DFT results

We ran HSE06 on hexagonal NaGeSb (P63mc) (ε_biax = -1% in the (0001) plane) and found that its calculated bandgap energy is 0.6 eV.

When orthorhombic MgYGaO4 (Imma) (lattice fixed to that of MgScGaO4) is calculated with GW (G0W0@HSE06), the calculated bandgap energy is 5.8 eV.

When tetragonal SrGaN (P4/nmm) is calculated with WC, the calculated bandgap energy is 0.0 eV.

When tetragonal Cr3MnSn2 (P4mm) is calculated with PBEsol+SOC, the calculated bandgap energy is 0.0 eV.

When cubic HfNbMo2 (Fm-3m) is calculated with PBEsol+DMFT, the calculated bandgap energy is 0.0 eV.

When roquesite (CuInS2) (at p = 3 GPa) is calculated with HSE06, the calculated bandgap energy is 1.3 eV. As measured, CuInS2 (I-42d) at ambient pressure has a band gap of 1.55 eV (bulk).

When triclinic MoN2F4 (P-1) is calculated with HSE06, the calculated bandgap energy is 2.2 eV.

We ran TASK on tetragonal HfTiSi2S8 (I-4m2) (-0.75% uniaxial strain parallel to [100]) and found that its calculated bandgap energy is 1.3 eV.

When monoclinic Cu2PbSTeSe (P21) is calculated with LDA, the calculated bandgap energy is 0.0 eV.

We ran HSE06 on rhombohedral Hf2Pt3Al (R-3m) and found that its calculated bandgap energy is 0.0 eV.

When tetragonal GeSi2 (I-4m2) (-3% (001) biaxial strain, out-of-plane dimension fixed) is calculated with PBEsol, the calculated bandgap energy is 0.2 eV.

We ran r2SCAN on rhombohedral Pb7SSe5Te (R3m) and found that its calculated bandgap energy is 0.7 eV.